Computed values

formula	symmetry	case	theory	remark	substitution energy [eV]
Hg3AsS4Br	P63mc	Au substituting for Hg, 1 in 12	SOGGA	doubtful: it includes the strain energy of another functional's geometry	1.33
Y3Sb2Se	P-3m1	P substituting for Se, 1 in 4	PET-MAD-S 1.6 (machine-learned potential)	-	0.19
TiGeO$_{4}$	Pmc2$_{1}$	O-site Cl ($\mathrm{Cl_{O}}$) (next to 2 Ge and 1 Ti), 1 of 16 replaced	LDA	doubtful: it includes the strain energy of another functional's geometry	3.59
niobium aluminum carbide Nb$_{4}$AlC$_{2}$	Cmcm	Al-site Ge ($\mathrm{Ge_{Al}}$), 1 of 4 replaced	PBEsol	doubtful: it relaxed to a cell whose proportions differ from the given one's by over 8%	-0.63
niobium tungsten titanium silicide Nb$_{2}$WTiSi$_{4}$	Pmm2	W-site Mo ($\mathrm{Mo_{W}}$), 1 of 4 replaced	r2SCAN	-	-0.38
Hf3Te2	I4/mmm	Cd substituting for Hf (10-fold site), 1 in 15	MACE-MPA-0 (machine-learned potential)	doubtful: it includes the strain energy of another functional's geometry	0.99
intermetallic FePt$_{2}$Ni$_{9}$	P4/mmm	Pt-site Co ($\mathrm{Co_{Pt}}$), 1 of 8 replaced	PBEsol	-	0.36
chalcopyrite CuBSe$_{2}$	-	Cu-site Ga ($\mathrm{Ga_{Cu}}$), 1 of 8 replaced	r²SCAN+rVV10	-	2.66
cadmium oxide	Fm$\bar{3}$m	Cd-site Gd ($\mathrm{Gd_{Cd}}$), 1 of 16 replaced	PBEsol	doubtful	-5.51
BeP2	C2/c	Al substituting for P (site 1 of 5), 1 in 16	AM05	doubtful: it includes the strain energy of another functional's geometry	2.33
cubic indium germanate	-	In-site Re ($\mathrm{Re_{In}}$), 1 of 8 replaced	r2SCAN	-	3.58
indium aluminum selenide InAlSe$_{2}$	Cc	Se-site As ($\mathrm{As_{Se}}$) (site 2 of 2), 1 of 16 replaced	r2SCAN	doubtful: it relaxed to a cell whose proportions differ from the given one's by over 8%	1.74
MgY2	P4/mmm	Ca substituting for Y (13-fold site), 1 in 16	optPBE-vdW	-	0.21
intermetallic Na$_{10}$SrSn$_{12}$	I$\bar{4}$3m	Na-site K ($\mathrm{K_{Na}}$) (4-fold site), 1 of 20 replaced	BEEF-vdW	doubtful: it includes the strain energy of another functional's geometry	-0.09
gold gallium selenide AuGaSe$_{2}$	P4$_{2}$/m	Se-site P ($\mathrm{P_{Se}}$), 1 of 16 replaced	MS0	doubtful: it includes the strain energy of another functional's geometry	1.69
Zr$_{3}$GeSi	C2/m	Si-site Sb ($\mathrm{Sb_{Si}}$), 1 of 6 replaced	PET-MAD-S 1.6 (machine-learned potential)	-	0.62